rhombohedral NbP2Zr (R3m) by PBEsol => intrinsic resistivity at 300 K 38.2 uOhm cm
Ti2PtSi2 (P4/mbm) by r2SCAN (remark: doubtful) => intrinsic resistivity at 300 K 110.8 uOhm cm
orthorhombic CuLa (Cmcm) by PBEsol => intrinsic resistivity at 300 K 69.4 uOhm cm
tetragonal GeMoSi7W3 (P4mm) by PBEsol => intrinsic resistivity at 300 K 13.2 uOhm cm
tetragonal CaCo2GeP (I4mm) by PBEsol => intrinsic resistivity at 300 K 21.1 uOhm cm
Ir (iridium), +1.6% biaxial strain in the (111) plane, other dimensions held by r2SCAN => intrinsic resistivity at 300 K 5.7 uOhm cm; vs measured: unstrained Ir (Fm-3m): resistivity 5.3 μΩ cm (293 K)
TiPtPd2 (Cmcm), on the lattice of TiPtNi2 by r2SCAN => intrinsic resistivity at 300 K 18.5 uOhm cm
orthorhombic CNZr2 (Pmmn) by PBEsol => intrinsic resistivity at 300 K 12.3 uOhm cm